First-principles data

compound  symmetry  theory  result
K2HfSe3  C2/m  r2SCAN+rVV10  VB1–VB2 splitting 0.00 eV
Ca4SiAs  P4/mmm  r²SCAN  reflectance at a wavelength of 450 nm 31 %; reflectance at a wavelength of 550 nm 30 %; reflectance at a wavelength of 633 nm 27 %; reflectance at a wavelength of 650 nm 27 %
RhMn2Zr3  P4/mmm, #123  r²SCAN  Zr 4d electron count per atom (filled states) 3.1; band center ε_4d − EF of occupied Zr states -2.16 eV; Mn 3d electron count per atom (filled states) 5.6; band center ε_3d − EF of occupied Mn states -2.62 eV; Rh 4d electron count per atom (filled states) 8.3; band center ε_4d − EF of occupied Rh states -3.15 eV
SrHoInCl6  P-31c  r2SCAN+rVV10 shifted to the HSE06 gap  index of refraction at 589 nm for light polarized perpendicular to the c-axis 1.83; refractive index at 589 nm for light polarized along c 1.81
Ca4PNSe  Cmcm, #63  r2SCAN shifted to the HSE06 gap  theoretical excess of the optical onset over the energy gap 0.36 eV; direct-transition absorption onset at α = 10 × 10⁴ cm⁻¹ 3.04 eV; 589 nm absorption coefficient due to k-conserving transitions 1.2 per μm; limiting efficiency of a 0.5-micrometre-thick solar cell based on the direct absorption spectrum 16.0 %
InPtZr2  P4/mmm, #123  r²SCAN  ε′(633 nm) 1.3; imaginary permittivity ε″ at 633 nm 15
YPSe2S2  P-1  r2SCAN+rVV10  dNN(P–S) 2.06 Å; dNN(P–Se) 2.15 Å; dNN(Y–S) 2.80 Å
Ga5NiSc2  I4/mmm, #139  r²SCAN  bulk resistivity times mean free path along the axis where the product is largest 25.7 ×10⁻¹⁶ Ω m²